Q: What does vdW-DF2 give for α-La2S3?
A: The theoretical smallest direct gap is 1.29 eV.
Experimentally, La2S3 (γ, Th3P4-defect structure, I-43d) has an optical gap of 2.8 eV.